DFT results

With r2SCAN+rVV10, we obtain for a free-standing (-111) film of 6 cation layers cut from monoclinic (P21/c) ZrO2 (with 2 H2O taken up on each face, doped with 2 Gd for Zr and 1 O vacancy per 44 Å² cell, dopants in the second cation layer) (remark: not checked against measurements) a dopant solution energy (bixbyite Gd$_{2}$O$_{3}$ consumed, monoclinic ZrO$_{2}$ formed) of 0.425 eV per Gd.